Computed values

1. In3AlAs4 (P3m1, no. 156): PET-OMAD-S (machine-learned potential) enthalpy of formation -0.2 eV/atom
2. LaPt2ZnSi2 (P-3m1, no. 164): MACE-MPA-0 (machine-learned potential) enthalpy of formation -0.8 eV/atom
3. cubic Zr2C: rMS-RPBEl enthalpy of formation -0.7 eV/atom
4. Pb2TiZrO6 (P4mm, no. 99): PBEsol enthalpy of formation -2.4 eV/atom
5. TaMo2VSi4 (Pmm2): PET-MAD-S 1.6 (machine-learned potential) (remark: doubtful: it relaxed to a cell whose proportions differ from the given one's by over 8%) enthalpy of formation -0.2 eV/atom
6. Li3TaS3Te (R3m, no. 160): HSE06 (remark: doubtful: it includes the strain energy of another functional's geometry) enthalpy of formation -1.2 eV/atom
7. TiNbAlC (P6_3mc, no. 186): r2SCAN enthalpy of formation -0.8 eV/atom
8. MgHfPtZn (F-43m, no. 216): TM enthalpy of formation -0.6 eV/atom
9. NaAgF6 (R-3, no. 148): LDA (remark: doubtful: it includes the strain energy of another functional's geometry) enthalpy of formation -1.5 eV/atom
10. Ca4SnN4 (P-1, no. 2): PET-OMat-S (machine-learned potential) enthalpy of formation -0.8 eV/atom
11. Y6Ru4AgAu (I4/mmm, no. 139): HSE06 enthalpy of formation -0.6 eV/atom
12. BeCu2I4 (I-42m, no. 121): TM enthalpy of formation -0.4 eV/atom
13. In2AlP2As (I-4m2): LDA enthalpy of formation -0.3 eV/atom
14. PbHg3SeTe3 (R3m, no. 160): PBEsol enthalpy of formation -0.1 eV/atom
15. Cu2ZnSiS2Se2 (Fmm2): LDA enthalpy of formation -0.5 eV/atom
16. Cs3RbPd2Te2Se2 (P1, no. 1): LDA (remark: doubtful: it includes the strain energy of another functional's geometry) enthalpy of formation -0.9 eV/atom